First-principles data

At the r²SCAN molecular dynamics level, one impact of a neutral 35 eV Ar atom on bare Ru(0001) slab (projectile launched perpendicular to the surface, aimed to miss top-layer ruthenium by 0.77 Å and ruthenium 2.0 Å deep by 1.30 Å, 0 K substrate, depths taken from the highest host atom, negative above it) (remark: one trajectory, not a mean) shows a gain in potential energy (at 129.3 fs) of 14.42 eV.
According to transition-state theory on rev-vdW-DF2//r²SCAN+rVV10, the reaction Y-O-H* + TiCl4 → Y-O-TiCl3* + HCl (next cycle's ligand exchange; following O-H* + YCp3 → O-Y(C5H5)2* + CpH and then O-Y(C5H5)2* + H2O → O-Y(C5H5)(OH)* + CpH and then O-Y(C5H5)(OH)* + H2O → O-Y(OH)2* + CpH; the grafted Y is bonded to three O and one OH of the surface) on low-cristobalite SiO2(101) carrying 4.9 single (Q³) SiOH groups per 100 Å² (calculated in a cell of 1.63 square nanometers) (remark: r2SCAN+rVV10 missed its lab check on barriers; a surface group had already gained or lost an atom, unlike in the equation; the products lie above the transition state; the starting fragment isn't quite the equation's) has a log10 of the rate constant of crossing the barrier in s⁻¹ (from the adsorbed state, 100 °C) of 4.5, a log10 of the rate constant of crossing the barrier in s⁻¹ (from the adsorbed state, 200 °C) of 6.2, a log10 of the rate constant of crossing the barrier in s⁻¹ (from the adsorbed state, 300 °C) of 7.4 and a log10 of the rate constant of crossing the barrier in s⁻¹ (from the adsorbed state, 400 °C) of 8.2.
According to BEEF-vdW on rev-vdW-DF2 geometries, an ordered monolayer of the phosphonic acid C8H19O3P (R-PO(OH)2 → RPO3H* + H*, R = octyl, H* on a surface anion) on clean rutile GeO2(110) slab (areal density 3.74 nm⁻², 2-molecule supercell) (remark: this kind of calculation missed its lab check; sensitive to the slab's thickness; such changes were mostly too negative; a proton has passed between the heads, so the equation gives their average form) has a change in work function on coating (the step in the vacuum level, with no band bending) of -2.28 eV.
At the r²SCAN+rVV10 level, a surface Co atom (bonded to H and 9 Co, and to O of the adsorbate; 0.1 Å above the adsorbate-free surface's top heavy atom) beside the adsorbed product of the step H2O → OH* + H* (H2O dissociates at a bond to H) on clean (0001) surface of cobalt (θ = 1.19 nm⁻²) (remark: the product may have lower forms) shows a bond length Co-H of 1.79 Å, a shortest bond length Co-Co of 2.43 Å, a longest bond length Co-Co of 2.58 Å and a bond length Co-O (to the adsorbate) of 2.02 Å.
According to r2SCAN, calcium diffusion by exchange with a vacancy in cubic Au (No. 225) (substitutional on the Au site, paired with V_Au) (remark: not checked against measurements) has a migration barrier (in all three dimensions) of 0.42 eV, a top of the highest hop in which the guest moves (above the lowest guest-vacancy pair) of 0.30 eV and a solute-vacancy binding energy (positive if they attract) of 0.09 eV.
At the r2SCAN level, cubic Mo3Al (No. 223) (Cr3Si-type, (011)[100] shear, other stress components relaxed) shows a volume change (at 1.4% shear strain) of 0.0 %, a volume change (at 3.5% shear strain) of 0.1 %, a volume change (at 7% shear strain) of 0.2 %, a volume change (at 10.5% shear strain) of 0.4 %, a volume change (at 14% shear strain) of 0.8 % and a volume change (at 17.5% shear strain) of 1.2 %.
According to PBEsol, a kink in the [1-11]-oriented step on the (110) surface of cubic RuAl (No. 221) (non-reconstructed vicinal (10 7 -2), kinks 12.0 Å apart, terraces 8.9 Å wide, Al-poor kink (ΔN_Al = −0.5 vs. crystal plus terraces), averaged over Al sites with CN = 10 (cutoff 3.09 Å)) has an outward displacement from the bulk site (normal to the vicinal surface) of -0.02 Å and a mean change in its bond lengths from the bulk of -0.2 %.
At the rev-vdW-DF2 level, Rh(cod)* ⟶ Rh* + cod* over rhodium(100) (cod: 1,5-cyclooctadiene) (remark: this method missed its lab check; the path may rise further; only an estimate, as no saddle converged) shows an activation barrier from the adsorbed reactant of 1.54 eV.
At the r²SCAN molecular dynamics level, the recoil ejection of O from the surface of rearranged form of bare monoclinic HfO2(001) (kick along the outward normal to the O atom, which has 3 O-Hf bonds to the surface and lies 1.59 Å below the highest atom, 1.06 nm² cell at 0 K) (remark: not checked against measurements) shows an outward kinetic energy left to the O once it has escaped (estimated after a recoil of 12.32 eV) of 0.27 eV and an outward kinetic energy left to the O once it has escaped (estimated after a recoil of 14.1 eV) of 2.60 eV.
According to optB88-vdW//rev-vdW-DF2, the surface reaction CCCH2CC(O)O_ads → CCH2CC(O)O_ads + C_ads over Ir(100) (remark: not checked against measurements) has a reaction energy (each species adsorbed separately) of -0.55 eV.
At the binary-encounter-Bethe (BEB) theory on G0W0 levels//ωB97X-D3(BJ) level, gaseous TeEt2 (name: diethyltellurium) (remark: not checked against measurements) shows a total electron-impact ionization cross section at 8 eV of 0.170 Å², a total electron-impact ionization cross section at 10 eV of 1.00 Å², a total electron-impact ionization cross section at 12 eV of 2.19 Å², a total electron-impact ionization cross section at 15 eV of 4.38 Å², a total electron-impact ionization cross section at 20 eV of 8.56 Å² and a total electron-impact ionization cross section at 30 eV of 14.1 Å².
At the HSE06 level, Mg on Al's site next to a vacancy of N in wurtzite AlN (P63mc) (charge -1, spin 1/2, about Cs symmetry, nucleus: N with 4 Al at 1.88 to 1.90 Å, 1.9 Å from the atom with the most spin, mean of 2 alike) shows a net p spin on the atom (in its PAW sphere) of 0.013 electrons.
According to r2SCAN, (In, La)-codoped w-AlN with In on 16.7% and La on 16.7% of cation sites (zero pressure, single Al32In8La8N48 SQS realization, lowest switching path found with all atoms free to move independently, 48 f.u.) (remark: not checked against measurements) has a switching barrier of 39.1 meV per formula unit.
At the LDA on PBEsol geometries level, randomly distributed C interstitials in cubic CoAl (No. 221) (6.1 per 100 host sites, ferromagnetic initial configuration) (remark: not fully relaxed) shows a mean size of an atom's magnetic moment of 0.07 μB and a largest size of an atom's magnetic moment of 0.48 μB.
At the r²SCAN on HSE06 geometries level, Sc on Zr's site next to Y on Zr's site in monoclinic ZrO2 (P21/c) (charge -1, spin 1/2, about C1 symmetry) (remark: this charge is never the stable one) shows a net spin on all the O atoms of 1.04 electrons, a net spin on all the Sc atoms of -0.01 electrons, a net spin on all the Y atoms of -0.01 electrons and a net spin on all the Zr atoms of -0.03 electrons.
At the HSE06 level, tin-vacancy-assisted migration of tin-site niobium in tetragonal rutile SnO2 (path: the lowest for long-range travel along one line, charge -3) (remark: not checked against measurements) shows a migration barrier of 3.91 eV, a migration volume (positive if pressure raises the barrier) of 2.4 Å³, a slope of the migration barrier with tensile biaxial strain in the (001) plane of -79 meV/%, a slope of the migration barrier with tensile strain under uniaxial stress along [100] (minimum over orientations) of -89 meV/% and a slope of the migration barrier with tensile strain under uniaxial stress along [100] (maximum over orientations) of 56 meV/%.
According to r2SCAN, an O atom (neighbours Zn at 1.90 Å (which has 4 O), Zn at 2.08 Å (4 O), In at 2.17 Å (5 O), In at 2.47 Å (5 O); 2.8 Å from the defect) at interstitial H (charge -1; as H on metal; nearest metals In at 1.9 Å, In at 2.0 Å, Zn at 2.9 Å, In at 3.1 Å and In at 3.1 Å) in amorphous In-Zn oxide (In:Zn = 2:1) (remark: such values missed their lab check; a learned potential made the glass; usually not the lowest form at this charge) has a quadrupole coupling C_Q of ¹⁷O of 2.63 MHz and a field-gradient asymmetry η of 0.47.
At the r2SCAN level, a Ga atom (bonded to 5 O; 3.86 Å from the defect) at an O vacancy (charge +2; the missing O was bonded to 3 Ga; nearest metals Ga at 1.6 Å, Ga at 2.3 Å, Ga at 3.0 Å, Ga at 3.2 Å and Ga at 3.3 Å) in amorphous In-Ga-Zn oxide (In:Ga:Zn = 1:4:1) (remark: not checked against measurements; a learned potential made the glass; includes a lasting rearrangement of the glass; without the cell's charged background, about 0.2 eV higher per unit of positive charge; with the core hole its sign may differ) shows an initial-state Ga 1s binding-energy shift (relative to its element's mean in the defect-free film) of -0.10 eV and an initial-state Ga 1s binding-energy shift (relative to the same atom without the defect) of -0.05 eV.
According to r²SCAN+rVV10, a shorted capacitor of polar (Pca21) HfO2 (001) between Mo(110) electrodes (8 cation planes thick, bcc Mo strained to fit the film, abrupt single-domain model, polarization counted from cubic fluorite, with 1/2 O added and 1/2 H added for each outermost cation at its top interface, polarized toward the top interface, at the interface that the polarization points toward) (remark: not checked against measurements) has a distance from the film's outermost cations to the electrode's first plane of 2.72 Å, a buckling of the electrode's first plane of 0.28 Å, a Bader charge of the nearer half of the electrode of 5.00 e/nm², a mean Bader charge of the film's outermost H of -0.47 e, a mean Bader charge of the film's outermost O of -1.25 e and a greatest height of the film's H beyond its outermost cations of 1.63 Å.
According to HSE06, aluminum-site silicon in corundum (Al2O3) (total magnetic moment 0 μB for q = -1 and 1 μB for q = -2) (remark: it has rearranged away from the named sites; such values missed their lab check) has a relaxation energy (charge -1, from the geometry of charge -2) of 2.24 eV, a Huang Rhys factor (charge -1, from the geometry of charge -2) of 47, an effective phonon energy (charge -1, along the -1/-2 configuration coordinate) of 43 meV, an effective phonon energy (charge -2, along the -1/-2 configuration coordinate) of 40 meV and an emission width at 0 K (hole capture at charge -2) of 0.66 eV.
According to r²SCAN+rVV10, (001)-oriented polar orthorhombic Hf0.5Zr0.5O2 (space group Pca2_1) between short-circuited (110)-oriented rhodium electrodes (8 cation planes thick, ordered alloy, fcc Rh strained to fit the film, abrupt single-domain model, polarization counted from cubic fluorite, polarized from bottom to top, with one O moved from the film's outermost layer into the electrode at the bottom interface, one per 79 Å², neutral cell) (remark: not checked against measurements; an electrode reconstructed; the defect may be spread over several sites) has a number of electrons that the defect gives the bottom electrode's own atoms (Bader) of 0.00.
At the r²SCAN on HSE06 geometries level, the gallium–vacancy pair in Ge (at the measured lattice, charge 0, spin 1/2, about Cs symmetry, nucleus: Ga with 3 Ge at 2.42 to 2.43 Å, part of the defect, 3.98 Å from the atom with the most spin) (remark: sensitive to the k-mesh) shows a net spin on the atom (in its Voronoi cell) of 0.001 electrons.
At the r2SCAN level, an In atom (bonded to 5 O; 2.80 Å from the defect) at interstitial H (charge -1; as a hydroxyl; nearest metals Zn at 2.5 Å, Zn at 2.6 Å, In at 2.7 Å, In at 2.7 Å and In at 2.8 Å) in amorphous indium zinc oxide with an atomic In:Zn ratio of 5:1 (remark: not checked against measurements; a learned potential made the glass; it may ionize in a larger cell; metals trap two of the electrons, and in HSE06 such forms are almost never as stable as charge +1; without the cell's charged background, about 0.2 eV higher per unit of positive charge; with the core hole its sign may differ) shows an initial-state In 1s binding-energy shift (relative to its element's mean in the defect-free film) of 0.05 eV and an initial-state In 1s binding-energy shift (relative to the same atom without the defect) of 0.21 eV.
At the PBEsol on HSE06 geometries level, an O vacancy (charge 0; 3.6 Å into the amorphous Al2O3 from the interface at the Ga face (0001) of Al0.25Ga0.75N; nearest its centre are Al at 1.6 Å, Al at 1.7 Å and Al at 2.1 Å) in a stack of Al0.25Ga0.75N(0001)–Al2O3 interface structure (remark: atoms' shifts narrowly missed their lab check; one small model of the interface; the glass has partly ordered) shows an initial-state O 1s binding-energy shift caused by the defect (one atom 3.1 Å from the defect's centre) of 0.02 eV, an initial-state O 1s binding-energy shift caused by the defect (one atom 3.3 Å from the defect's centre) of 0.01 eV and an initial-state Al 2p binding-energy shift caused by the defect (one atom 3.4 Å from the defect's centre) of 0.04 eV.